At the DFT-r2SCAN level, an O atom (neighbours In at 2.11 Å (which has 5 O), In at 2.12 Å (5 O), In at 2.23 Å (6 O), In at 2.27 Å (6 O); 3.8 Å from the defect) at an O vacancy (charge +2; the missing O was bonded to 3 In; nearest metals In at 1.9 Å, In at 2.1 Å, In at 3.0 Å, In at 3.6 Å and In at 3.7 Å) in amorphous In-Zn oxide (In:Zn = 5:1) (remark: such values missed their lab check; a learned potential made the glass; includes a lasting rearrangement of the glass) shows a nuclear quadrupole coupling constant C_Q of ¹⁷O of 4.00 MHz and an electric-field-gradient (EFG) asymmetry η of 0.64.
At the HSE06 on r2SCAN geometries level, an O atom (bonded to 1 In, 1 Ga and 1 Zn; to 1 In, 1 Ga and 2 Zn without the defect; 3.19 Å from the defect) at an O vacancy with one H 3.0 Å away (charge -1; as H on metal; the missing O was bonded to 1 In and 2 Zn; the metals nearest to the vacant site are In at 1.5 Å, Zn at 1.7 Å, Zn at 2.6 Å, Ga at 3.1 Å and Zn at 3.1 Å) in amorphous phase of In-Ga-Zn-O with 1:1:4 cation stoichiometry (remark: such values missed their lab check; a learned potential made the glass; metals trap two of the electrons, and in HSE06 such forms are almost never as stable as charge +1) shows a nuclear quadrupole coupling constant C_Q of ¹⁷O of 3.72 MHz.
At the DFT-r2SCAN level, an O atom (bonded to 4 Zn; 2.82 Å from the defect) at an O vacancy holding two H (charge 0; as two H on metals; the missing O was bonded to 2 In and 2 Zn; nearest metals Zn at 2.1 Å, Zn at 2.1 Å, In at 2.2 Å, In at 2.8 Å and Zn at 3.2 Å) in amorphous InZnO_x (In/Zn = 1/5) (remark: such values missed their lab check; a learned potential made the glass) shows a nuclear quadrupole coupling constant C_Q of ¹⁷O of -2.24 MHz and an electric-field-gradient (EFG) asymmetry η of 0.39.
At the HSE06 on r2SCAN geometries level, an O atom (neighbours Ga at 1.83 Å (which has 4 O), Ga at 1.87 Å (4 O), Zn at 2.04 Å (5 O); 2.43 Å from the defect) at interstitial H (charge -1; as H on metal; nearest metals Ga at 1.5 Å, Zn at 2.2 Å, Ga at 2.7 Å, Ga at 3.0 Å and Ga at 3.3 Å) in amorphous GaZnO_x (Ga/Zn = 5/1) (remark: such values missed their lab check; a learned potential made the glass; usually not the lowest form at this charge; includes a lasting rearrangement of the glass; the sign means little, as η is near 1) shows a nuclear quadrupole coupling constant C_Q of ¹⁷O of 5.89 MHz and an electric-field-gradient (EFG) asymmetry η of 0.90.
At the DFT-r2SCAN level, an O atom (bonded to 1 In, 1 Ga and 1 Zn; 2.95 Å from the defect) at interstitial H (charge -1; as H on metal; nearest metals In at 1.9 Å, In at 2.1 Å, Ga at 2.8 Å, In at 3.0 Å and Ga at 3.0 Å) in amorphous phase of In-Ga-Zn-O with 1:4:1 cation stoichiometry (remark: such values missed their lab check; a learned potential made the glass; usually not the lowest form at this charge) shows a nuclear quadrupole coupling constant C_Q of ¹⁷O of 5.66 MHz and an electric-field-gradient (EFG) asymmetry η of 0.34.
According to DFT-r2SCAN, an O atom (neighbours Ga at 1.83 Å (which has 4 O), Zn at 1.98 Å (4 O), Zn at 2.02 Å (4 O), Zn at 2.27 Å (4 O); 2.4 Å from the defect) at interstitial H (charge -1; as H on metal; nearest metals Zn at 1.7 Å, Zn at 1.8 Å, Zn at 1.9 Å, Zn at 2.4 Å and Ga at 3.1 Å) in amorphous phase of In-Ga-Zn-O with 1:3:6 cation stoichiometry (remark: such values missed their lab check; a learned potential made the glass; usually not the lowest form at this charge; includes a lasting rearrangement of the glass; the sign means little, as η is near 1) has a nuclear quadrupole coupling constant C_Q of ¹⁷O of 3.26 MHz and an electric-field-gradient (EFG) asymmetry η of 0.93.
According to DFT-r2SCAN, an O atom (bonded to 3 Ga; 2.53 Å from the defect) at interstitial H (charge -1; as a hydroxyl; nearest metals Ga at 2.4 Å, Ga at 2.4 Å, Ga at 2.6 Å, Ga at 2.9 Å and Ga at 3.0 Å) in amorphous GaZnO_x (Ga/Zn = 2/1) (remark: such values missed their lab check; a learned potential made the glass; metals trap two of the electrons; includes a lasting rearrangement of the glass) has a nuclear quadrupole coupling constant C_Q of ¹⁷O of 5.70 MHz and an electric-field-gradient (EFG) asymmetry η of 0.08.
At the DFT-r2SCAN level, an O atom (bonded to 1 In, 1 Ga and 2 Zn; 3.66 Å from the defect) at an O vacancy holding one H (charge -1; as H on metal; the missing O was bonded to 2 Ga and 2 Zn; nearest metals Ga at 1.8 Å, Zn at 2.2 Å, Ga at 2.4 Å, Zn at 3.3 Å and Ga at 3.6 Å) in amorphous In-Ga-Zn oxide (In:Ga:Zn = 1:3:2) (remark: such values missed their lab check; a learned potential made the glass; metals trap two of the electrons, and in HSE06 such forms are almost never as stable as charge +1) shows a nuclear quadrupole coupling constant C_Q of ¹⁷O of 3.42 MHz and an electric-field-gradient (EFG) asymmetry η of 0.55.
According to HSE06 on r2SCAN geometries, an O atom (bonded to 3 Ga; 2.26 Å from the defect) at interstitial H (charge +1; as a hydroxyl; nearest metals Ga at 2.4 Å, Ga at 2.4 Å, Ga at 2.5 Å, Ga at 2.5 Å and Ga at 2.6 Å) in amorphous-phase Ga2O3 (remark: such values missed their lab check; a learned potential made the glass) has a nuclear quadrupole coupling constant C_Q of ¹⁷O of 5.33 MHz.
At the HSE06 on r2SCAN geometries level, an O atom (bonded to 4 In; 3.10 Å from the defect) at interstitial H (charge +1; as a hydroxyl; nearest metals In at 2.6 Å, In at 2.6 Å, In at 2.6 Å, In at 2.7 Å and Zn at 2.8 Å) in amorphous In-Zn oxide (In:Zn = 2:1) (remark: such values missed their lab check; a learned potential made the glass; includes a lasting rearrangement of the glass) shows a nuclear quadrupole coupling constant C_Q of ¹⁷O of 2.31 MHz.
At the DFT-r2SCAN level, an O atom (bonded to 1 In and 3 Zn at 1.98 to 2.20 Å) (the higher in coupling of 2 such) in amorphous InZnO_x (In/Zn = 1/3) (no defects, quench #7) (remark: such values missed their lab check; a learned potential made the glass) shows a nuclear quadrupole coupling constant C_Q of ¹⁷O of 3.52 MHz and an electric-field-gradient (EFG) asymmetry η of 0.74.
According to DFT-r2SCAN, an O atom (bonded to 2 In and 1 Zn; 2.74 Å from the defect) at an O vacancy (charge +2; the missing O was bonded to 2 Ga and 1 Zn; nearest metals Zn at 2.1 Å, Ga at 2.4 Å, Zn at 2.9 Å, Ga at 2.9 Å and In at 3.1 Å) in amorphous-phase InGaZnO4 (remark: such values missed their lab check; a learned potential made the glass) has a nuclear quadrupole coupling constant C_Q of ¹⁷O of 5.66 MHz and an electric-field-gradient (EFG) asymmetry η of 0.19.
At the LAK on r2SCAN geometries level, an O atom (bonded to 3 In; 1.71 Å from the defect) at interstitial H (charge -1; as a hydroxyl; nearest metals Ga at 2.5 Å, In at 2.7 Å, In at 2.9 Å, In at 2.9 Å and In at 2.9 Å) in amorphous phase of In-Ga-Zn-O with 10:1:1 cation stoichiometry (remark: such values missed their lab check; a learned potential made the glass; metals trap two of the electrons, and in HSE06 such forms are almost never as stable as charge +1) shows a nuclear quadrupole coupling constant C_Q of ¹⁷O of -3.72 MHz.
At the DFT-r2SCAN level, an O atom (bonded to 2 Ga and 1 Zn; 3.52 Å from the defect) at an O vacancy (charge +2; the missing O was bonded to 4 Zn; nearest metals Zn at 2.3 Å, Zn at 2.5 Å, Zn at 2.7 Å, Zn at 2.7 Å and Ga at 3.3 Å) in amorphous GaZnO_x (Ga/Zn = 1/1) (remark: such values missed their lab check; a learned potential made the glass) shows a nuclear quadrupole coupling constant C_Q of ¹⁷O of 5.26 MHz and an electric-field-gradient (EFG) asymmetry η of 0.09.
At the HSE06 on r2SCAN geometries level, an O atom (bonded to 3 In; 2.27 Å from the defect) at interstitial H (charge -1; as a hydroxyl; nearest metals In at 2.5 Å, In at 2.7 Å, In at 2.9 Å, In at 2.9 Å and In at 3.1 Å) in amorphous-phase In2O3 (remark: such values missed their lab check; a learned potential made the glass; the structure isn't a minimum in HSE06; it may ionize in a larger cell; metals trap two of the electrons, and in HSE06 such forms are almost never as stable as charge +1) shows a nuclear quadrupole coupling constant C_Q of ¹⁷O of 5.27 MHz.
According to LAK on r2SCAN geometries, an O atom (bonded to 3 Ga; 2.04 Å from the defect) at an O vacancy with two H 4.0 and 5.8 Å away (charge +2; as one H on metal and a hydroxyl; the missing O was bonded to 3 Ga; the metals nearest to the vacant site are Ga at 2.1 Å, Ga at 2.2 Å, Ga at 2.6 Å, Ga at 2.8 Å and Ga at 3.0 Å) in amorphous InGaO_x (In/Ga = 1/5) (remark: such values missed their lab check; a learned potential made the glass; includes a lasting rearrangement of the glass) has a nuclear quadrupole coupling constant C_Q of ¹⁷O of 4.54 MHz.
At the HSE06 on r2SCAN geometries level, an O atom (bonded to 3 In and 1 Zn; 3.06 Å from the defect) at an O vacancy with one H 2.2 Å away (charge -1; as H on metal; the missing O was bonded to 2 In and 2 Ga; the metals nearest to the vacant site are In at 1.5 Å, Zn at 1.7 Å, In at 2.3 Å, Ga at 2.8 Å and Ga at 3.7 Å) in amorphous phase of In-Ga-Zn-O with 4:2:3 cation stoichiometry (remark: such values missed their lab check; a learned potential made the glass; metals trap two of the electrons, and in HSE06 such forms are almost never as stable as charge +1) shows a nuclear quadrupole coupling constant C_Q of ¹⁷O of 2.12 MHz.
At the HSE06 on r2SCAN geometries level, an O atom (bonded to 1 In and 2 Ga; 3.89 Å from the defect) at an O vacancy holding one H (charge -1; as H on metal; the missing O was bonded to 4 In; nearest metals In at 2.1 Å, In at 2.2 Å, In at 2.3 Å, In at 2.4 Å and Ga at 2.7 Å) in amorphous InGaO_x (In/Ga = 2/1) (remark: such values missed their lab check; a learned potential made the glass; it may ionize in a larger cell; metals trap two of the electrons, and in HSE06 such forms are almost never as stable as charge +1) shows a nuclear quadrupole coupling constant C_Q of ¹⁷O of 4.57 MHz.
At the LAK on r2SCAN geometries level, an O atom (bonded to 1 In, 1 Ga and 1 Zn; 3.67 Å from the defect) at interstitial H (charge -1; as H on metal; nearest metals Ga at 1.5 Å, In at 2.3 Å, Ga at 3.4 Å, Ga at 3.7 Å and Zn at 3.8 Å) in amorphous phase of In-Ga-Zn-O with 3:2:1 cation stoichiometry (remark: such values missed their lab check; a learned potential made the glass; usually not the lowest form at this charge; includes a lasting rearrangement of the glass) shows a nuclear quadrupole coupling constant C_Q of ¹⁷O of 5.67 MHz.
According to LAK on r2SCAN geometries, an O atom (bonded to 1 In, 1 Ga and 1 Zn; to 2 In, 1 Ga and 1 Zn without the defect; 2.86 Å from the defect) at an O vacancy (charge +2; the missing O was bonded to 2 In and 1 Ga; nearest metals In at 2.5 Å, Ga at 2.6 Å, In at 2.6 Å, In at 3.2 Å and In at 3.5 Å) in amorphous phase of In-Ga-Zn-O with 4:1:1 cation stoichiometry (remark: such values missed their lab check; a learned potential made the glass; the sign means little, as η is near 1) has a nuclear quadrupole coupling constant C_Q of ¹⁷O of -4.02 MHz.
At the DFT-r2SCAN level, an O atom (bonded to 2 In and 2 Zn; 3.54 Å from the defect) at an O vacancy (charge 0; the missing O was bonded to 3 In; nearest metals In at 1.9 Å, In at 1.9 Å, In at 2.3 Å, Zn at 3.5 Å and Zn at 3.5 Å) in amorphous phase of In-Ga-Zn-O with 3:1:2 cation stoichiometry (remark: such values missed their lab check; a learned potential made the glass) shows a nuclear quadrupole coupling constant C_Q of ¹⁷O of 3.94 MHz and an electric-field-gradient (EFG) asymmetry η of 0.42.
At the DFT-r2SCAN level, an O atom (bonded to 4 Zn at 1.90 to 2.06 Å) in amorphous GaZnO_x (Ga/Zn = 1/5) (no defects, quench #3) (remark: such values missed their lab check; a learned potential made the glass) shows a nuclear quadrupole coupling constant C_Q of ¹⁷O of 2.23 MHz and an electric-field-gradient (EFG) asymmetry η of 0.55.
According to DFT-r2SCAN, an O atom (bonded to 2 In and 1 Ga; 2.84 Å from the defect) at an O vacancy holding one H (charge +1; as H on metal; the missing O was bonded to 2 In and 2 Zn; nearest metals Zn at 2.0 Å, In at 2.1 Å, In at 2.1 Å, Ga at 3.7 Å and Ga at 3.7 Å) in amorphous phase of In-Ga-Zn-O with 5:1:6 cation stoichiometry (remark: such values missed their lab check; a learned potential made the glass; includes a lasting rearrangement of the glass) has a nuclear quadrupole coupling constant C_Q of ¹⁷O of 4.49 MHz and an electric-field-gradient (EFG) asymmetry η of 0.51.
According to DFT-r2SCAN, an O atom (bonded to 2 Ga and 1 Zn at 1.80 to 1.93 Å) in amorphous phase of In-Ga-Zn-O with 2:3:1 cation stoichiometry (no defects, quench #5) (remark: such values missed their lab check; a learned potential made the glass) has a nuclear quadrupole coupling constant C_Q of ¹⁷O of 5.30 MHz and an electric-field-gradient (EFG) asymmetry η of 0.42.